crystal, space group, theory, result
bismuth manganese vanadium oxide BiMnVO5, "P-1, triclinic", r²SCAN+U, gap slope with pressure -57.5 meV/GPa; calculated gap slope with log volume 2.92 eV; calculated least direct gap slope with log volume 2.86 eV; log moment slope with log volume 0.05; hydrostatic bulk modulus 50.7 GPa
silver bismuth oxide Ag3BiO3, "I41, tetragonal", r²SCAN, gap slope with pressure 0.1 meV/GPa; calculated gap slope with log volume -0.01 eV; calculated least direct gap slope with log volume -0.25 eV; hydrostatic bulk modulus 63.1 GPa
C8H10N4OS2, "P21, monoclinic", r²SCAN+rVV10, gap slope with pressure -129 meV/GPa; calculated gap slope with log volume 1.63 eV; calculated least direct gap slope with log volume 1.63 eV; hydrostatic bulk modulus 12.6 GPa
barium rhodium fluoride BaRhF6, "R-3m, rhombohedral", r²SCAN, gap slope with pressure -11.2 meV/GPa; calculated gap slope with log volume 0.64 eV; calculated least direct gap slope with log volume 0.64 eV; log moment slope with log volume 0.07; hydrostatic bulk modulus 57.3 GPa
copper iron oxide Cu5FeO8, "F-43m, cubic", r²SCAN+U, gap slope with pressure 1.8 meV/GPa; calculated gap slope with log volume -0.34 eV; calculated least direct gap slope with log volume -1.14 eV; log moment slope with log volume 0.16; hydrostatic bulk modulus 191 GPa
ordered Ba0.5Sr0.5S, "P4/nmm, tetragonal", r²SCAN+rVV10, gap slope with pressure -38.2 meV/GPa; calculated gap slope with log volume 1.90 eV; calculated least direct gap slope with log volume 1.90 eV; hydrostatic bulk modulus 49.6 GPa
potassium beryllium oxide K4Be3O5, "C2/c, monoclinic", r²SCAN, gap slope with pressure 116 meV/GPa; calculated gap slope with log volume -5.54 eV; calculated least direct gap slope with log volume -5.59 eV; hydrostatic bulk modulus 47.6 GPa
NaAlP2S6, "Fdd2, orthorhombic", r²SCAN, gap slope with pressure -2.6 meV/GPa; calculated gap slope with log volume 0.05 eV; calculated least direct gap slope with log volume -0.76 eV; hydrostatic bulk modulus 19.3 GPa